Computed values

| crystal | symmetry | system | theory | ΔE_f [eV/atom] |
|---|---|---|---|---|
| Li7Ta5O16 | P1 | no spin | r2SCAN+U | -2.9 |
| cubic HfPtZn2 | Fm-3m | - | r²SCAN | -0.5 |